HSE06 run on PtAgCuAl3 (Pmm2) finished: V/N = 17 Å^3/atom